When TaLiO₃ (Cmcm) is calculated with PBE (remark: doubtful: it includes the strain energy of another functional's geometry), the total energy with respect to the R3c structure is 145.0 meV atom⁻¹.
We ran PBE on ScBiO₃ (R3m) and found that its total energy with respect to the R3c structure is 27.81 meV atom⁻¹.
We ran RPBE on NbLiO₃ (P4/mbm) and found that its total energy with respect to the R3c structure is 104.5 meV atom⁻¹.